DFT results

* LiAgGa₂Te₄ (I-4): r2SCAN with spin-orbit coupling spin splitting at the bottom of the conduction band with the r2SCAN meta-GGA 0.000 meV, αR (CBM, r2SCAN) 0.02 eV Å, r2SCAN VBM valley splitting 0.000 meV